Calculated properties

1. La3Ag2Al (P-3m1, No. 164): DFT (PBEsol) ρ0λ within the basal plane 17.70 10⁻¹⁶ Ω m², out-of-plane (c-axis) ρλ product 16.80 10⁻¹⁶ Ω m², isotropic Poisson ratio (VRH) 0.394, aggregate compressional wave velocity VP 3.225 km s⁻¹, shear sound speed (polycrystalline) 1.348 km s⁻¹, Debye temperature from elastic wave velocities 152.3 K
2. Y3Cu (P4/mmm, No. 123): r2SCAN meta-GGA ρ0λ within the basal plane 10.29 10⁻¹⁶ Ω m², out-of-plane (c-axis) ρλ product 30.54 10⁻¹⁶ Ω m²
3. ScPd2Ga (P4/mmm, No. 123): r2SCAN meta-GGA ρ0λ within the basal plane 10.81 10⁻¹⁶ Ω m², out-of-plane (c-axis) ρλ product 11.45 10⁻¹⁶ Ω m²
4. Zr3Si (I4/mmm, No. 139): DFT (PBEsol) ρ0λ within the basal plane 9.989 10⁻¹⁶ Ω m², out-of-plane (c-axis) ρλ product 14.10 10⁻¹⁶ Ω m²
5. Pd2PtAl3 (P4/mmm, No. 123): DFT (PBEsol) ρ0λ within the basal plane 8.636 10⁻¹⁶ Ω m², out-of-plane (c-axis) ρλ product 10.58 10⁻¹⁶ Ω m², isotropic Poisson ratio (VRH) 0.366
6. Hf2CS (R-3m, No. 166): DFT-LDA ρ0λ within the basal plane 16.55 10⁻¹⁶ Ω m²
7. Ti2Ni (I4/mmm), on the lattice of Ti2Au: DFT (PBEsol) ρ0λ within the basal plane 12.72 10⁻¹⁶ Ω m², out-of-plane (c-axis) ρλ product 7.822 10⁻¹⁶ Ω m²
8. TaNbMoAl (P4mm, No. 99): r2SCAN meta-GGA ρ0λ within the basal plane 12.77 10⁻¹⁶ Ω m², out-of-plane (c-axis) ρλ product 21.91 10⁻¹⁶ Ω m²